According to PBEsol, orthorhombic BiCdClS2 in #62 (-3% biaxial strain parallel to (100), zero out-of-plane strain) has a calculated electronic band gap of 2.08 eV.
At the PBEsol level, trigonal GaIn2N3 in #156 shows a mean atomic volume of 14.1 Å³ per atom.